Computed values

[r²SCAN] SrHgSn in P63mc: net magnetic moment μ = 0.00 μ_B/atom
[r2SCAN+rVV10] Th3C2O in #71, (010) face: γ_surf = 1.24 J m-2
[r²SCAN] Ti5Sn3O in #193: volumetric mass density = 6.77 g/cm³, energy relative to competing phases = 15 meV atom⁻¹, crystal binding energy relative to isolated atoms = 4.90 eV per atom, DOS at EF = 0.61 per eV per atom
[r²SCAN] NaGaTe2 in #122: calculated direct band gap = 1.98 eV
[r2SCAN+DMFT at 600 K with a fixed double counting, paramagnetic, from the conductivity under 0.5 eV] Heusler Fe2TiAl, double counting: fixed, kelvin: 600, wavelength: 532: DMFT plasma frequency from the optical conductivity below 0.5 eV = 3.44 eV
[HSE06, on the structure from r2SCANh, of the electrons alone, at long wavelengths] zinc molybdate (ZnMoO4) in #13: HSE06 refractive index = 2.214, birefringence Δn calculated with HSE06 = 0.202
[r²SCAN] Nb4W2Mo3 in P-3m1: net magnetic moment μ = 0.00 μ_B/atom
[AMSET without the carriers' screening of phonons (r2SCAN's bands fitted to HSE06's, with spin-orbit coupling)] Ga2Te2Se in Cc: polar optical phonon (POP) fraction of intrinsic hole scattering at 600 K = 94 %, p-type power factor anisotropy at 600 K (AMSET, best-axis peak over worst-axis value at the same doping) = 1.5, p-type PF_max (AMSET, best axis, 600 K) = 11.5 μW/(cm K²), hole conductivity σp from AMSET (10¹⁹ holes/cm³, 600 K) = 31 S/cm, AMSET carrier mobility at a p-type doping level of 10¹⁹ cm⁻³ and T = 600 K = 19 cm²/(V s)
[r²SCAN] Hf5TaC4 in #12: superconducting gap variation over the Fermi surface (r2SCAN) = 59 %, ξ0 (clean limit, r2SCAN) = 122 nm, defect-free London length λL with the r2SCAN functional = 86 nm, electron–phonon coupling constant times mean square phonon energy in r2SCAN = 567 meV², logarithmic moment ω_log of the Eliashberg spectral function at the r2SCAN level = 14.1 meV
[HSE06+D3] Tl3PrS3 in P21/m (remark: relaxed again to a volume 11% smaller than its try's): highest Γ-point phonon frequency without LO–TO splitting (HSE06) = 280 cm^-1, HSE06 differential Raman cross section per unit volume of the most intense peak between 150 and 450 cm⁻¹ = 454.0 10⁻⁹ per cm and steradian, HSE06 peak area of the strongest Raman mode in the 150–450 cm⁻¹ region, normalized to the area of the entire spectrum = 9 %, HSE06-calculated total Raman efficiency S_tot in the 150–450 cm⁻¹ window without LO lines = 1348.5 10⁻⁹ per cm and steradian, position of the strongest Raman peak between 150 and 450 cm⁻¹ (HSE06) = 187 cm^-1
[r²SCAN] ScCu2P2 in #164: volume per atom = 15.4 Å³/atom
[optB86b-vdW] Y2ZnTe in #63: net magnetic moment μ = 0.00 μ_B/atom
[r²SCAN] Zr5CSb3 in #193: volumetric mass density = 7.70 g/cm³, energy relative to competing phases = -11 meV atom⁻¹, crystal binding energy relative to isolated atoms = 5.74 eV per atom, DOS at EF = 0.69 per eV per atom
[r²SCAN] Sc2Ni3Be in #194, (10-11) face, spin-unpolarized: γ_surf = 1.94 J m-2
[r²SCAN] coesite (silica), (010) face: γ_surf = 1.52 J m-2 [experimental value: SiO2 (phase not stated): mean surface energy 0.287 J/m² (surface free energy in vacuo)]
[r2SCAN+rVV10] Rb4Hf3S14 in #15: shear modulus = 11 GPa, E-modulus = 29 GPa
[Boltzmann equation in r2SCAN+rVV10] Sb2OSe2 in C2/m: ratio of coherence conductivity κc to total lattice thermal conductivity κL at 300 K (BTE with the r2SCAN functional) = 10.00 %, ratio of κL in the most conductive direction to that in the least conductive at 300 K (Boltzmann transport, r²SCAN) = 6.04, 300 K lattice thermal conductivity (LTC) in the lowest-κ direction from r2SCAN Boltzmann transport calculations = 0.74 W m⁻¹ K⁻¹, average frequency-normalised phonon linewidth at 300 K (Boltzmann transport, r2SCAN) = 5.50 %, isotropic average of the lattice thermal conductivity tensor at 300 K (Boltzmann transport, r2SCAN meta-GGA) = 2.12 W m⁻¹ K⁻¹
[r²SCAN] HoZrCo4 in #216: ΔEf = -0.16 eV per atom
[r²SCAN] Hf2GaN in #194: bulk modulus = 172 GPa
[r²SCAN] CuAu-ordered Ga2AsP: ΔEf = -0.48 eV per atom
[r2SCAN, for the best-conducting or the mean polarisation] Hf6Ni16Ge7 in #225 (remark: above a zero of ε1 at 1.53 eV that is too damped to count): lowest plasmon energy for the most conductive or the average polarisation = 19.06 eV
[AMSET without the carriers' screening of phonons (r2SCAN's bands fitted to HSE06's, with spin-orbit coupling)] CdInAsS in #160: polar optical phonon (POP) fraction of intrinsic hole scattering at 600 K = 91 %, p-type power factor anisotropy at 600 K (AMSET, best-axis peak over worst-axis value at the same doping) = 15.6, p-type PF_max (AMSET, best axis, 600 K) = 15.0 μW/(cm K²), hole conductivity σp from AMSET (10¹⁹ holes/cm³, 600 K) = 54 S/cm, AMSET carrier mobility at a p-type doping level of 10¹⁹ cm⁻³ and T = 600 K = 34 cm²/(V s)
[r²SCAN] Be2SnGeP4 in I-4, (100) surface: γ_surf = 1.13 J m-2
[r2SCAN+rVV10] Ca2LaZn in #139: net magnetic moment μ = 0.00 μ_B/atom
[r2SCAN+rVV10] Mg2RuSi in #194: calculated energy band gap = 0.00 eV
[r2SCAN+U] NbV3O8 in Cmmm: shear modulus = 117 GPa, E-modulus = 301 GPa
[r²SCAN] Sm3WO6Cl3 in #176, (21-30) face (remark: perhaps lowered by a distortion): γ_surf = 0.62 J m-2
[the Bethe-Salpeter equation (on r2SCAN's bands, from G0W0's gap)] Pr4O4(PO4)Cl in #31 (remark: 4f levels left out): calculated energy of the lowest optically active exciton (with Eg from G0W0) = 6.24 eV
[r2SCAN+rVV10] Zn(OH)Cl in #186, (10-10) face (remark: may be polar): γ_surf = 1.34 J m-2
[r2SCAN+rVV10] NaHgF3 in #62, (100) face (remark: perhaps lowered by a distortion): γ_surf = 0.51 J m-2
[r²SCAN] orthorhombic gadolinium aluminate, (121) face: ionization potential (IP) = 6.63 eV
[HSEsol] MgZnSi2P4 in #82: calculated energy band gap = 1.89 eV